Simulation summary

According to HSE06 hybrid DFT, Lu on Hf's site next to Ta on Hf's site in monoclinic HfO2 (P21/c) (charge +1, spin 1/2, about C1 symmetry, nucleus: Hf with 7 O at 2.03 to 2.29 Å, 2.14 Å from the atom with the most spin) (remark: the isotropic part lacks core polarization) has a ¹⁷⁷Hf A-tensor eigenvalue of smallest magnitude of -16.9 MHz, an intermediate-magnitude principal value of the ¹⁷⁷Hf hyperfine tensor of -17.9 MHz and a ¹⁷⁷Hf A-tensor eigenvalue of largest magnitude of -19.8 MHz.